Computed values

cubic HfO2 (Fm-3m) by MS2 (remark: doubtful: it includes the strain energy of another functional's geometry) => energy relative to the P21/c structure 81.12 meV/atom